{"formula": "Wulff shape of polar orthorhombic (Pca21) Hf0.5Zr0.5O2", "case": "polar axis c, with water at a chemical potential of -1.5 eV from a free molecule's energy at 0 K, built from the faces (001), (010), (011), (100), (101), (110), (111)", "xc": "r2SCAN+rVV10", "remark": "not checked against measurements", "area share of the (101) faces [%]": 6}